Compound, System, Functional, Remark, Isotropic ⁶⁹Ga hyperfine coupling a [MHz], Axial ⁶⁹Ga hyperfine coupling b (A∥ = a + 2b) [MHz]
wurtzite GaN, "Nb_Ga, charge 0, spin 1, about C3v symmetry, nucleus: Ga with 4 N at 1.94 to 1.97 Å, 3.09 Å from the atom with the most spin, mean of 3 alike", DD-PBE0 on HSE06 geometries, the isotropic part lacks core polarization, 60.4, 1.54